clean (110) surface of InAs, neutral Si atom on In's site, 1.57 nm² cell by r2SCAN+rVV10 (remark: this method missed its lab check; may include the trapping of the dopant's carrier) => E_seg (layer 6 → top layer), negative if favorable -0.53 eV, total-energy difference E_2nd layer − E_6th layer -0.35 eV, segregation energy from the 6th to the 3rd atomic layer, negative if favorable -0.18 eV, energy of the atom in the fourth layer relative to the sixth layer -0.03 eV
clean (110) surface of AlSb, neutral Ga atom on Al's site, 1.61 nm² cell by HSE06-D3(BJ)//r2SCAN+rVV10 (remark: r2SCAN+rVV10 missed its lab check) => E_seg (layer 6 → top layer), negative if favorable -0.18 eV, total-energy difference E_2nd layer − E_6th layer 0.04 eV, segregation energy from the 6th to the 3rd atomic layer, negative if favorable 0.00 eV, energy of the atom in the fourth layer relative to the sixth layer 0.00 eV